bare W(110) surface relative to amorphous HfO2 with 6.7 OH nm⁻², initial uptake of tetrakis(dimethylamido)hafnium after the inhibitor hexamethyldisilazane (100 Pa; a full layer wherever it stays), p_precursor = 10 Pa by transition-state theory on optB88-vdW//r2SCAN+rVV10 (no better than guessing on published processes) (remark: r2SCAN+rVV10 missed its lab check on sticking probabilities; first steps on ideal surfaces, not a film's selectivity; one patch of a glass that a learned potential made; the limits are for a further step that takes 1 s or no time; this approach missed its lab check on selectivity) → lower bound on the orders of magnitude by which uptake is faster on W(110) than on HfO2 at 150 °C -7.1, lower bound on the orders of magnitude by which uptake is faster on W(110) than on HfO2 at 250 °C -5.7, upper limit of log10 of the uptake rate on W(110) over that on HfO2 at 150 °C 5.2, upper limit of log10 of the uptake rate on W(110) over that on HfO2 at 250 °C 4.0